Computed values

HSE06 gives CuAuCl4 (P2/c) a calculated band gap of 0.85 eV.

HSE06 predicts that scheelite-type lead tungstate (I41/a, No. 88) has a calculated least direct gap of 4.71 eV, a calculated band gap with spin-orbit coupling of 4.30 eV, a density of 8.25 g/cm³ and an energy above competing phases of -53 meV/atom. Measurements on PbWO4 (I41/a) find a band gap of 3.9 eV (scheelite) and a density of 8.28 g/cm³ (tetragonal).

r2SCAN+D4 gives PtBrCl (Cm, No. 8) a density of 6.62 g/cm³.

r2SCAN+rVV10 gives BaFe2O4·H2O (Cm) a net moment of 0.00 μB per atom.

DD-RSH-CAM with spin-orbit coupling predicts that CsK2Cd3P3 (P-62m, No. 189) has a calculated band gap of 0.97 eV.

GGA-PBE predicts that Nb3Au2 (I4/mmm, No. 139) has an energy of formation of -0.17 eV per atom.

r²SCAN predicts that KCuNiF6 (F-43m, No. 216) has a volume of 12.8 Å³ per atom.

r²SCAN gives K2AgAuO4 (Immm, No. 71) a volume of 18.8 Å³ per atom.

r²SCAN predicts that Os2VAl (P4/mmm, No. 123) has a bulk modulus of 285 GPa.

HSE06 predicts that TlCaBiF6 (P-6) has a calculated band gap of 4.12 eV.

r²SCAN predicts that Be3SiB2 (P-4m2, No. 115) has a volume of 8.6 Å³ per atom.

HSEsol gives Li2Mg3Te4 (P-43m, No. 215) an energy of formation of -1.05 eV per atom.